triclinic CsAuSe2O8 (P-1, #2) by r²SCAN → calculated density 4.926 g/cc, mean nearest-neighbor separation 1.803 Å, lattice constant a 4.354 Å, length of lattice vector b 5.369 Å, unit cell dimension c 9.462 Å, ⟨dNN⟩ (Cs site, 12-fold coordination) 3.310 Å
A15 V3Pt (Pm-3n), -1.5% uniaxial strain along [110] by r²SCAN → calculated density 10.62 g/cc, mean nearest-neighbor separation 2.450 Å, shortest bond length from V to its first coordination sphere 2.377 Å, distance from V to its farthest first-shell neighbor 2.947 Å, mean transverse normal strain 0.480 %
monoclinic InAl2NP2 (Cm, #8) by r²SCAN → calculated density 3.762 g/cc, mean nearest-neighbor separation 2.124 Å, lattice constant a 12.37 Å, length of lattice vector b 3.659 Å, unit cell dimension c 5.207 Å, β angle of the conventional unit cell 113.6 °
SiGe9 (R3m) by r²SCAN → calculated density 5.027 g/cc, mean nearest-neighbor separation 2.438 Å, lattice constant a 3.994 Å, unit cell dimension c 48.91 Å, ⟨dNN⟩ (Si site, 4-fold coordination) 2.424 Å
orthorhombic indium monoselenide (Pnnm, #58) by r²SCAN → calculated density 5.809 g/cc, mean nearest-neighbor separation 2.648 Å, lattice constant a 4.851 Å, length of lattice vector b 11.04 Å, unit cell dimension c 4.137 Å, ⟨dNN⟩ (Se site, 3-fold coordination) 2.675 Å; vs measured: InSe (phase not stated): density 5.55 g/cm³
triclinic Sr4SnSi2GeO12 (P1, #1) by r²SCAN → calculated density 4.362 g/cc, mean nearest-neighbor separation 1.863 Å, lattice constant a 4.276 Å, length of lattice vector b 5.571 Å, unit cell dimension c 12.62 Å, average bond length from Ge to its 4 closest atoms 1.763 Å
tetragonal Ba4La2AlInO2 (I4/mmm, #139) by r²SCAN → calculated density 5.477 g/cc, mean nearest-neighbor separation 2.859 Å, lattice constant a 7.708 Å, unit cell dimension c 10.22 Å, ⟨dNN⟩ (Ba site, 2-fold coordination) 2.725 Å
orthorhombic MoSSe (Pnma, #62) by r²SCAN → calculated density 6.465 g/cc, mean nearest-neighbor separation 2.487 Å, lattice constant a 9.226 Å, length of lattice vector b 3.389 Å, unit cell dimension c 6.802 Å, ⟨dNN⟩ (Mo site, 7-fold coordination) 2.545 Å
tetragonal CrWPt10 (I4/mmm, #139) by r²SCAN → calculated density 20.05 g/cc, mean nearest-neighbor separation 2.722 Å, lattice constant a 3.892 Å, unit cell dimension c 23.91 Å, average bond length from Cr to its 12 closest atoms 2.711 Å, average bond length from W to its 12 closest atoms 2.711 Å
monoclinic Ba2Pb3SnS6 (C2, #5) by HSE06 → calculated density 5.811 g/cc, mean nearest-neighbor separation 2.874 Å, lattice constant a 7.563 Å, length of lattice vector b 12.91 Å, unit cell dimension c 7.467 Å, β angle of the conventional unit cell 108.8 °
orthorhombic Ag2CuMg (Pmm2, #25) by PBEsol → calculated density 7.991 g/cc, mean nearest-neighbor separation 2.730 Å, lattice constant a 2.969 Å, length of lattice vector b 3.664 Å, unit cell dimension c 5.800 Å, ⟨dNN⟩ (Mg site, 14-fold coordination) 2.948 Å
HfS2 (Fd-3m) by r²SCAN → calculated density 5.850 g/cc, mean nearest-neighbor separation 2.543 Å, lattice constant a 10.33 Å, ⟨dNN⟩ (Hf site, 6-fold coordination) 2.543 Å; vs measured: HfS2 (hexagonal, P-3m1): density 6.03 g/cm³ (theoretical density)
monoclinic TiNiSi (C2/m, #12) by r²SCAN → calculated density 5.676 g/cc, mean nearest-neighbor separation 2.346 Å, lattice constant a 9.038 Å, length of lattice vector b 3.627 Å, unit cell dimension c 6.080 Å, β angle of the conventional unit cell 127.8 °
tetragonal Sc3Zn2Cd (P4/mmm, #123) by r²SCAN → calculated density 5.348 g/cc, mean nearest-neighbor separation 2.913 Å, lattice constant a 3.357 Å, unit cell dimension c 10.42 Å, ⟨dNN⟩ (Cd site, 14-fold coordination) 3.218 Å
tetragonal HfVNi2Ge4 (P4mm, #99) by r²SCAN → calculated density 8.966 g/cc, mean nearest-neighbor separation 2.512 Å, lattice constant a 3.686 Å, unit cell dimension c 8.690 Å, ⟨dNN⟩ (V site, 12-fold coordination) 2.748 Å
triclinic Mg2ZnCd3Se4Te2 (P1, #1) by PBEsol → calculated density 4.982 g/cc, mean nearest-neighbor separation 2.564 Å, lattice constant a 7.452 Å, length of lattice vector b 7.465 Å, unit cell dimension c 7.473 Å, average bond length from Zn to its 4 closest atoms 2.543 Å
tetragonal YPtZnAl2 (I4mm, #107) by r²SCAN → calculated density 7.266 g/cc, mean nearest-neighbor separation 2.613 Å, lattice constant a 4.100 Å, unit cell dimension c 10.97 Å, ⟨dNN⟩ (Pt site, 5-fold coordination) 2.489 Å
cubic TaFeIrZn (F-43m, #216) by r²SCAN → calculated density 14.85 g/cc, mean nearest-neighbor separation 2.619 Å, lattice constant a 6.047 Å, ⟨dNN⟩ (Ta site, 8-fold coordination) 2.619 Å
tetragonal HgCaC4N4S4 (I-4, #82) by r²SCAN → calculated density 2.776 g/cc, mean nearest-neighbor separation 1.491 Å, lattice constant a 11.89 Å, ⟨dNN⟩ (Ca site, 4-fold coordination) 2.357 Å
InAl3P4 (Pmm2) by r²SCAN → calculated density 3.056 g/cc, mean nearest-neighbor separation 2.390 Å, lattice constant a 3.942 Å, length of lattice vector b 7.898 Å, unit cell dimension c 5.579 Å, ⟨dNN⟩ (P site, 4-fold coordination) 2.418 Å
Pb2CaBiBr2Cl (P4/mmm) by r²SCAN → calculated density 5.783 g/cc, mean nearest-neighbor separation 3.116 Å, lattice constant a 6.231 Å, unit cell dimension c 6.350 Å, ⟨dNN⟩ (Bi site, 6-fold coordination) 3.135 Å
PbGe (Cm) by PBEsol → calculated density 8.346 g/cc, mean nearest-neighbor separation 2.694 Å, lattice constant a 15.61 Å, length of lattice vector b 4.424 Å, unit cell dimension c 7.281 Å, β angle of the conventional unit cell 117.7 °
rhombohedral CuLaO2 (R-3m, #166) by PBEsol → calculated density 7.397 g/cc, mean nearest-neighbor separation 2.387 Å, lattice constant a 3.670 Å, unit cell dimension c 13.54 Å, ⟨dNN⟩ (Cu site, 6-fold coordination) 2.374 Å
trigonal Sr3Se2Te (P-3m1, #164) by r²SCAN → calculated density 4.583 g/cc, mean nearest-neighbor separation 3.190 Å, lattice constant a 4.537 Å, unit cell dimension c 11.15 Å, ⟨dNN⟩ (Sr site, 6-fold coordination) 3.213 Å